Computed values

Within DFT (PBEsol), the (110) surface of SrSc4Zn5 [No. 123] (9.6 Å film) is found to have a work function of 3.5 eV.

Within DFT (PBEsol), the (100) surface of CaPd2Zn2 [No. 139] (4.1 Å film) is found to have a work function of 3.9 eV.

The (10-10) surface of Fe3Al2Ge [No. 194] (8.4 Å film) was studied in HSE06 hybrid DFT, where its work function equals 4.3 eV.

The (010) surface of Y2IrNi [No. 38] (5.8 Å film) was studied in HSE06 hybrid DFT, where its work function equals 3.6 eV.

Within r2SCAN meta-GGA, a (110)-oriented film of Mn4FePtNi4 (about 9 Å thick (on the ordered crystal's own axes), with Co for the outermost Mn) is found to have a work function of 4.3 eV.

Nb substituting for W in a sheet of WO2F2 (25% Nb) was studied in optPBE-vdW, where its work function equals 9.0 eV.

Within DFT-LDA, the (110) surface of SnCoGe [No. 216] (6.2 Å film) is found to have a work function of 4.8 eV.

The (10-10) surface of BaCu2Al [No. 166] (12.3 Å film) was studied in HSE06 hybrid DFT, where its work function equals 3.1 eV.

The (110) surface of ZrPd4Zn5 [No. 123] (6.5 Å film) was studied in r2SCAN+SOC, where its work function equals 4.5 eV.

Within r2SCAN meta-GGA, the (101) surface of CuAl5 [No. 123] (13.6 Å film) is found to have a work function of 4.0 eV.

The (100) surface of SrAg4 [I4/mmm] (4.3 Å film) was studied in r2SCAN+SOC (remark: doubtful), where its work function equals 3.9 eV.

The (110) surface of TiPd4 [I4/m] (13.1 Å film) was studied in DFT (PBEsol), where its work function equals 4.5 eV.